Simulation summary

crystal	system	theory	remark	thermodynamic charge transition level ε(+1/0) referenced to the In0.5Ga0.5As valence band maximum [eV]
Si on Ga's site with added H near the interface of Al2O3 on cation-terminated In0.5Ga0.5As(001)	3.7 Å into In0.5Ga0.5As from interface 1 (cation-terminated top (001) face of In0.5Ga0.5As, in contact with Al2O3)	DFT-HSE06	one site in one model; one charge is only metastable; this method missed its lab check	-0.10